Calculated properties

hexagonal La2O3 (space group P-3m1), H at an interstitial site neighboring Y replacing La, charge 0, spin 1/2, about Cs symmetry, nucleus: La with 7 O at 2.36 to 2.76 Å, 4.81 Å from the atom with the most spin, mean of 2 alike by DD-PBE0 on HSE06 geometries (remark: this charge is never the stable one; the isotropic part lacks core polarization) => isotropic HFCC for lanthanum-139 23.7 MHz, ¹³⁹La dipolar hyperfine term A_dip (A∥ = A_iso + 2A_dip) 3.73 MHz
monoclinic ZrO2 (space group P21/c), Cl on O's site next to La on Zr's site, charge -1, spin 1/2, on the O site with 3 Zr at a mean 2.09 Å, about C1 symmetry, nucleus: La with 6 O at 2.24 to 2.47 Å and 1 Cl at 2.78 Å, part of the defect, 3.66 Å from the atom with the most spin by HSE06 hybrid DFT (remark: hardly checked against measurements for such a metal; the isotropic part lacks core polarization) => isotropic HFCC for lanthanum-139 -2.59 MHz, ¹³⁹La dipolar hyperfine term A_dip (A∥ = A_iso + 2A_dip) 0.65 MHz
baddeleyite-type HfO2, Nb replacing Hf neighboring La replacing Hf, charge +2, spin 1, about C1 symmetry, nucleus: La with 7 O at 2.31 to 2.43 Å, part of the defect, 4.3 Å from the atom with the most spin by r²SCAN on HSE06 geometries (remark: the isotropic part lacks core polarization) => isotropic HFCC for lanthanum-139 76.7 MHz, ¹³⁹La dipolar hyperfine term A_dip (A∥ = A_iso + 2A_dip) 18.9 MHz
HfZrO4 (space group Pc), La replacing Zr neighboring F replacing O, polar orthorhombic phase, Hf and Zr in alternate (001) planes, charge +1, spin 1/2, on the O site with 2 Hf and 1 Zr at a mean 2.11 Å, about C1 symmetry, nucleus: La with 7 O at 2.29 to 2.94 Å and 1 F at 2.47 Å, part of the defect, 2.32 Å from the atom with the most spin by HSE06 hybrid DFT (remark: a lower, rearranged state exists; the isotropic part lacks core polarization) => isotropic HFCC for lanthanum-139 109 MHz, ¹³⁹La dipolar hyperfine term A_dip (A∥ = A_iso + 2A_dip) 48.5 MHz
zircon (ZrSiO4), H at an interstitial site neighboring La replacing Zr, charge +1, spin 1/2, about C1 symmetry, nucleus: La with 8 O at 2.29 to 2.58 Å, part of the defect, 2.58 Å from the atom with the most spin by PBEsol on HSE06 geometries (remark: this charge is never the stable one; the isotropic part lacks core polarization) => isotropic HFCC for lanthanum-139 -12.0 MHz, ¹³⁹La dipolar hyperfine term A_dip (A∥ = A_iso + 2A_dip) 21.9 MHz